DFT results

## KLi6BiO6 in R-3m, No. 166, +1.5% uniaxial strain along [1-100]
GLLB-SC results
average electron effective mass: 0.66 m₀